Task: estimate the r2SCAN result for Sm3SbO7 (Cmcm, #63).
Answer: electrons per atom (filled shells, O 2p) 5.0 and band centre from the valence band top (filled shells, O 2p) -2.04 eV

Q: What does r2SCAN give for Y6Ni2Ru (Immm, #71)?
A: The electrons per atom (filled shells, Y 4d) is 2.1, the band centre from the Fermi level (filled shells, Y 4d) is -1.52 eV, the electrons per atom (filled shells, Ni 3d) is 8.9, the band centre from the Fermi level (filled shells, Ni 3d) is -2.01 eV, the electrons per atom (filled shells, Ru 4d) is 7.5 and the band centre from the Fermi level (filled shells, Ru 4d) is -1.66 eV.

Q: What does r2SCAN+U give for MgV2O4 (P1, #1)?
A: The electrons per atom (filled shells, V 3d) is 3.1, the band centre from the valence band top (filled shells, V 3d) is -2.64 eV, the electrons per atom (filled shells, O 2p) is 5.2 and the band centre from the valence band top (filled shells, O 2p) is -4.60 eV.

Q: What does r2SCAN give for SrHf4(AsO4)6 (R-3, #148)?
A: The electrons per atom (filled shells, Hf 5d) is 1.7, the band centre from the valence band top (filled shells, Hf 5d) is -3.11 eV, the electrons per atom (filled shells, As 4s) is 0.5, the band centre from the valence band top (filled shells, As 4s) is -8.09 eV, the electrons per atom (filled shells, As 4p) is 1.1 and the band centre from the valence band top (filled shells, As 4p) is -4.43 eV.